First-principles data

## Ge$_4$H, two-dimensional crystal, H → Br in the outermost H layer
PBE results
average distance from each atom to its closest neighbor: 2.427 Å
vertical height h between the lowest and highest atoms: 15.46 Å
nearest-neighbor distance between a substituted site and the rest of the film: 2.334 Å

## A15 Mo$_3$Al (Pm$\bar{3}$n), Hg substitutional on Al, site fraction 1/8
PBEsol results
unit-cell edge length a: 4.941 Å
average of the 12 shortest interatomic distances from the doping site: 2.810 Å
change in average atomic volume: 1.099 %

## YSc$_5$In$_2$N$_8$ (R3m), Si substitutional on N (site 7 of 8), site fraction 1/24
optB88-vdW results
remark: doubtful: it includes the strain energy of another functional's geometry
substitutional energy: 5.67 eV

## HfNiSi (F$\bar{4}$3m)
PBEsol results
volume: 15.7 Å3/atom